MnRhSb6 (C2/m, #12) by r²SCAN+rVV10 → elastic constant C46 -0.7 GPa
double perovskite NaPr2IrO6 by DFT-r2SCAN → elastic constant C46 -1.9 GPa
HgSn3SbP (P2_1/m, #11) by r²SCAN+rVV10 → elastic constant C11 58.3 GPa, elastic constant C12 24.5 GPa, elastic constant C13 29.4 GPa, elastic constant C22 69.6 GPa, elastic constant C23 19.9 GPa, elastic constant C33 64.8 GPa
Li2C2N8·2H2O (P-1, #2) by r²SCAN+rVV10 → elastic constant C44 11.6 GPa, elastic constant C55 11.8 GPa, elastic constant C66 4.7 GPa, elastic constant C14 -2.1 GPa, elastic constant C15 -3.0 GPa, elastic constant C16 0.2 GPa